Calculated properties

Calculations on a two-dimensional (2D) nanosheet of Bi2Te2S (R-3m, no. 166) (2 layers thick) with PBE+D3(BJ) yield a VBM depth below vacuum of 5.10 eV. Calculations on the (001) face of beta-TaNO (d_slab = 7.7 Å) with AM05 yield a VBM depth below vacuum of 6.67 eV. Calculations on a sheet of PtSe2 with LAK yield a VBM depth below vacuum of 6.02 eV. With DFT (LDA), we obtain for the (11-20) surface of CdHg2S3 (P3m1) (4.2 Å film) a VBM depth below vacuum of 5.78 eV.